crystal  space group  method  result
SrHfO3  Imma  DFT-r2SCAN  average Bader volume of Sr 16.4 Å3; average Bader volume of Hf 9.7 Å3; average Bader volume of O 14.1 Å3
TaPdAu₄  C2/m  DFT-r2SCAN  average Bader volume of Ta 13.4 Å3; average Bader volume of Pd 15.5 Å3; average Bader volume of Au 18.0 Å3